Formula	Symmetry	Case	Functional	Quadrupole coupling eQVzz/h of ¹¹⁵In [MHz]	Net spin on the atom (in its Voronoi cell) [electrons]
bixbyite In2O3	Ia-3	Mo on In's site, charge +2, spin 1/2, on the In site with 6 O at a mean 2.19 Å, about C2 symmetry, nucleus: In with 6 O at 2.10 to 2.30 Å, 3.87 Å from the atom with the most spin, mean of 2 alike	r2SCAN on HSE06 geometries	-156	0.002